Within r²SCAN+rVV10//rev-vdW-DF2, CCHCHCHC adsorbed on Al/Co-terminated CoAl(110) precovered with 13.2 Al per nm² (0.91 nm² cell) (remark: the same calculation in rev-vdW-DF2 missed its lab check on clean surfaces; the slab's lower magnetic state isn't used) is found to have a formation energy (against CH4(g) and H2(g)) of 6.77 eV. Within HSE06 (partly with r²SCAN force constants) + T-matrix and Boltzmann transport, substitutional strontium on the silicon site in beta-Si3N4 (q = -2, Sr relaxed into a vacancy–Sr_i-like complex, phonon–electron scattering omitted, n_def = 1 × 10^20 cm^-3) (remark: the same calculation in r2SCAN missed its lab check on dopants that give free carriers; the defect's scattering is probably a little low; this method makes the pure crystal's conductivity far too high) is found to have a lattice thermal conductivity at 300 K (perpendicular to c) of 51.9 W/(m K) and a lattice thermal conductivity at 300 K (along c) of 83.1 W/(m K).